Computed values

* LiMnInF₆ (space group P4₂nm): r2SCAN+U magnetic moment per atom 0.56 μB/atom